We ran DFT (r2SCAN) on Ag2ZnGeSe2S2 (space group Pmn21) and found that its net magnetic moment is 0.00 μB per atom. We ran PBEsol, Reuss's bound at 300 K on double perovskite La2NiTiO6 and found that its Reuss bulk modulus at 300 K by PBEsol is 160.4 GPa. When the (010) surface of Pt3ZnB (space group Cmcm) is calculated with DFT (r2SCAN), the surface energy is 1.41 J/m². When Fe2MnSi (space group Fm-3m) is calculated with r2SCAN+DMFT at 600 K with a fixed double counting, the resistivity's change with a tenth of the assumed scattering rate is 10 %, the paramagnet's power factor at 600 K by DMFT is 4.5 μW/(cm K²) and the paramagnet's electronic thermal conductivity at 600 K by DMFT is 5.1 W/(m K). When CaTeO4 (space group Pbcn) is calculated with r2SCANh, of the electrons alone, at long wavelengths, the birefringence is 0.130 and the refractive index is 1.768. When BaCaSi (space group Pnma) is calculated with hybrid DFT (HSE06), the lattice thermal conductivity in its best direction at 300 K by the Boltzmann equation in HSE06 is 2.23 W/(m K). We ran DFT (r2SCAN) on SrNb2O4 (space group Pbcm) and found that its lattice thermal conductivity along a at 300 K by the Boltzmann equation in r2SCAN is 28.96 W/(m K), its lattice thermal conductivity along b at 300 K by the Boltzmann equation in r2SCAN is 8.79 W/(m K), its lattice thermal conductivity along c at 300 K by the Boltzmann equation in r2SCAN is 25.36 W/(m K), its free path beyond which half of the heat is carried at 300 K by the Boltzmann equation in r2SCAN is 35.0 nm, its mean lattice thermal conductivity with one isotope of each element at 300 K by the Boltzmann equation in r2SCAN is 21.36 W/(m K) and its share of the heat-carrying phonons' scattering that is by four-phonon collisions at 300 K by the Boltzmann equation in r2SCAN is 2.7 %. We ran DFT (r2SCAN) on Ti6ON2 (space group P-31m) and found that its shear modulus is 103 GPa and its Young's modulus is 263 GPa. We ran hybrid DFT (HSE06) on Ba2TmNbO6 (space group Fm-3m) (remark: 4f levels left out) and found that its calculated least direct gap is 4.50 eV. When ScGa2S4 (space group R-3m) is calculated with DFT (r2SCAN), the resistivity at 300 K of a square wire 8 nm wide in r2SCAN, with any correction for spin-orbit coupling is 103.0 μΩ cm, the Drude lifetime of the electrons at 300 K in r2SCAN, with any correction for spin-orbit coupling is 6.9 fs, the phonon-limited resistivity at 77 K by Ziman's formula is 17.29 μΩ cm, the plasma energy in r2SCAN, with any correction for spin-orbit coupling is 2.43 eV, the rise of the phonon-limited resistivity with temperature at 300 K in r2SCAN, with any correction for spin-orbit coupling is 0.374 % per K and the ratio of the highest to the lowest resistivity by direction in r2SCAN, with any correction for spin-orbit coupling is 9.49. We ran DFT (r2SCAN) on Co2ZrAl (space group Fm-3m) and found that its formation energy is -0.52 eV per atom. We ran r2SCAN+U on La5Mo2O12 (space group C2) and found that its free path beyond which half of the heat is carried at 300 K by the Boltzmann equation in r2SCAN+U is 43.9 nm and its share of the heat-carrying phonons' scattering that is by four-phonon collisions at 300 K by the Boltzmann equation in r2SCAN+U is 4.5 %. When the (001) surface plane of Ca3CdO4 (space group Imm2) is calculated with DFT (r2SCAN), the surface energy is 0.84 J/m². When TiSb12O20 (space group I23) is calculated with G0W0 from r2SCAN, the electrons' onset of fast impact ionisation by G0W0 is 6.91 eV, the calculated band gap by G0W0, as the ionisation rates use it is 3.74 eV, the holes' onset of fast impact ionisation by G0W0 is 6.2 eV and the lifetime of electrons 15 eV above the conduction bottom by G0W0 is 0.74 fs. When Y4ZrN5 (space group I4/m) is calculated with linear response in r2SCAN, the electron-phonon coupling λ in r2SCAN is 0.35. We ran hybrid DFT (HSE06) on Li2BaGeS4 (space group I-42m) and found that its static dielectric constant is 8.8.